crystal & system & functional & remark & one third of the trace of the static dielectric tensor at fixed strain & lowest principal static κ at fixed strain & intermediate principal static dielectric constant (strain-clamped) & highest principal static k value at fixed strain \\
\hline
tetragonal (P42/nmc) Hf0.5Zr0.5O2 with Ba on 9.38% of the cation sites and compensating vacancies on 4.69% of the O sites & stress-free, one quasi-random Zr15Hf14Ba3O61 cell & DFT-PBEsol & the same calculation in r2SCAN+rVV10 missed its lab check; the tetragonal cell is distorted, and is tetragonal only on average & 32.0 & 27.6 & 31.3 & 37.0 \\
Ce-substituted Hf$_{0.25}$Zr$_{0.75}$O$_{2}$ with the tetragonal P42/nmc structure and an Ce cation fraction of 3.12% & 0 GPa, Zr$_{24}$Hf$_{7}$CeO$_{64}$ quasirandom supercell, single configuration & DFT-PBEsol & the same calculation in r2SCAN+rVV10 missed its lab check & 55.5 & 20.0 & 71.5 & 75.0 \\